DFT results

Experiment gives unstrained ZnSiO3 (ilmenite) a bulk modulus of 216 GPa (K' assumed 4, static compression XRD). ZnSiO3 (Amm2, #38) (using the ZnGeO3 cell parameters) was studied in SOGGA, where its bulk elastic modulus equals 64 GPa.
Within HSE06, the lanthanum manganese silicide LaMnSi2 (Cmcm, #63) (remark: doubtful) is found to have a modulus of rigidity (Hill average) of 63.78 GPa, a Hill Young's modulus EH of 153.2 GPa, a Poisson's ratio νH in the Hill approximation of 0.201, an aggregate compressional wave velocity VP of 5.742 km s⁻¹, a polycrystalline shear wave velocity of 3.511 km s⁻¹ and an elastic-constant Debye temperature TD of 424.8 K.
the Co-Ni-Ir compound Co4Ni3Ir (P2/m, #10) was studied in PBEsol, where its density of electronic states g(E) within roughly 0.2 eV on either side of the Fermi level equals 1.190 states/eV per atom, its near-EF spin polarization equals -54.82 % and its highest spin magnetic moment among all atomic sites equals 1.764 μB.
Within r2SCAN, the titanium rhodium boride TiRh3B (Pm-3m, #221) is found to have a bulk elastic modulus of 237 GPa.
Within HSE06, Ta4Os2NiPdSn4 (I-4) (+3% biaxial strain in the (001) plane, other dimensions held) is found to have a calculated band gap of 0.77 eV.
Within PET-OMat-S (machine-learned potential), Fe4CoNi2 (Fmm2) (+3% biaxial strain in the (001) plane) is found to have a total energy per atom referenced to zero strain of 17.49 meV per atom and an average in-plane stress (tensile positive) of 7.852 GPa.
InSbS3 (P3m1, #156) was studied in LDA, where its electron effective mass equals 0.26 m0.
Hg2Mg3S4Se (I-4m2, #119) was studied in PBEsol, where its frequency of the lowest Γ-point optical mode (negative values denote imaginary frequencies) equals 28.08 cm^-1.
Within mBEEF, SrSiNbVO8 (P3, #143) is found to have a mean atomic volume of 14.2 Å³/atom.
Within r²SCAN+rVV10, ZrTiSe3Te (Cm) (-3% biaxial strain in the (100) plane) is found to have an a-axis length of 14.27 Å, a cell parameter along the b axis of 3.617 Å, a lattice constant c of 6.274 Å, a mass per unit volume of 5.729 g/cm^3, an average nearest-neighbor distance ⟨dNN⟩ of 2.606 Å and a shortest Se nearest-neighbour distance of 2.540 Å.
Within PBEsol, the Ta-Ru-Co compound TaRuCo2 (P4/mmm, #123) (uniaxial strain ∥ [100]: +2.4%) is found to have a mean atomic volume of 12.6 Å³/atom.
Within PBEsol, Sc2AsS (R-3m, #166) is found to have a mean atomic volume of 18.4 Å³/atom.
Ba6Au3Sb2As (C2/m, #12) (atomic ordering with C2/m symmetry) was studied in HISS (remark: doubtful: it includes the strain energy of another functional's geometry), where its energy relative to the ordered Immm structure equals 0.216 meV per atom.
TiMoS2Te2 (P-6m2) was studied in optPBE-vdW, where its density of electronic states g(E) within roughly 0.2 eV on either side of the Fermi level equals 0.760 states/eV per atom.
In2Au4BiSb (Amm2) (+1.6% uniaxial strain along [010], other dimensions held) was studied in r2SCAN (remark: doubtful), where its total energy per atom referenced to zero strain equals 1.756 meV per atom.
V4WC4O (R-3m) was studied in PBEsol (remark: without LO-TO splitting), where its highest phonon wavenumber at q = 0 (without LO–TO splitting) equals 714 cm^-1.